theta-TaN [P6̄m2], (112̄0) slab, film thickness 4.4 Å
functional: PBE
surface energy: 3.15 J/m2

Ta₂NbN₃ [Amm2], (010) slab, film thickness 4.4 Å
functional: PBE
remark: doubtful: it includes the strain energy of another functional's geometry
surface energy: 3.12 J/m2

ZrNbCN [R3m], (112̄0) slab, film thickness 8.0 Å
functional: PBEsol
surface energy: 3.06 J/m2

PtAg₃ [Pm3̄m], (111) slab, film thickness 6.9 Å
functional: EAM (force field)
surface energy: 1.25 J/m2

fcc Zr, (111) slab, film thickness 12.9 Å
functional: PET-MAD-S 1.6 (machine-learned potential)
surface energy: 1.72 J/m2
measured: Zr (α (hcp), P63/mmc): mean surface energy 1.9 J/m²

GaSe [P6₃/mmc], (112̄0) slab, film thickness 3.8 Å
functional: PBE
surface energy: 0.15 J/m2

ZnSnO₃ [C2/m], (001) slab, film thickness 22.6 Å
functional: PBE
remark: doubtful: it includes the strain energy of another functional's geometry
surface energy: 0.83 J/m2

Mg2CdZnO4 [P3m1], (11-20) surface, 5.0 Å film
functional: PBEsol
surface energy: 1.12 J/m2